Simulation summary

r2SCAN run on Pt2Ca5 (C2/c) finished: mean Bader charge (Ca) = 1.20 e, mean Bader charge (Pt) = -2.99 e
r2SCAN run on Pt8La3Ge (R3m) finished: absorption of a small sphere in water (400 to 700 nm) = 13 μm²/μm³, absorption of a small sphere in water (700 to 1350 nm) = 5.6 μm²/μm³